Computed values

We ran DFT (r2SCAN) on the symmetric [1-10] tilt boundary Σ19 (116) with C solute in its core in body-centred cubic Mo (interstitial, 3.27 solute atoms/nm²) and found that its shortest C-Mo distance is 2.23 Å, its Bader charge of the C solute is -1.57 e and its expansion normal to the boundary, relative to the clean one is 0.04 Å.